With GGA-PBEsol, we obtain for the (11-20) surface of AlBN2 (space group R3m, no. 160) (film 8.5 angstroms in thickness) a valence band maximum below the vacuum level of 5.06 eV.
With GGA-PBE, we obtain for the (001) surface of Ta3Ge5Si (space group C2) (20.3 Å film) an E_vac − EF of 4.43 eV.
With GGA-PBEsol, we obtain for AlInCO (space group P3m1, no. 156) a unit-cell parameter a of 3.473 Å, a c-axis lattice parameter of 5.415 Å, a density of 4.986 g/cm^3, an average distance from each atom to its closest neighbor of 1.999 Å and a shortest nearest-neighbor distance of 1.913 Å.
Calculations on Cd2Zn2SnGeO8 (space group Pmm2) with GGA-PBE yield an average electron effective mass of 0.16 m_0.